Calculated properties

B2GP-PLYP-D3(BJ)//ωB97X-D3(BJ) gives the gas-phase dissociative electron attachment e⁻ + GaCl(OH2) → Ga(OH2) + Cl⁻ (remark: not checked against measurements) a 0 K thermochemical threshold energy of 1.33 eV.
PBE0-D3(BJ)//ωB97X-D3(BJ) predicts that Cl⁺ fragment ion production via e⁻ + MnCl(CO)4 → Mn(CO)4 + Cl⁺ + 2e⁻ in the gas phase (remark: not checked against measurements; a ground state's spin is unsure) has a 0 K thermochemical threshold energy of 16.67 eV.